cubic Nb₄Ni₂N (space group Fd3̄m), isolated Cr solute atom / DFT-r2SCAN (remark: it replaces Nb) / heat of solution at saturation 0.35 eV / change of volume -5.7 Å³ per solute atom / solute moment 1.9 μB
InGa3O6 (space group P-1), Si on Ga's site, site 2i at 0.11 0.17 0.71 / DD-RSH-CAM / transition level above valence band (+1/0) 5.19 eV / transition level below conduction band (+1/0) 0.03 eV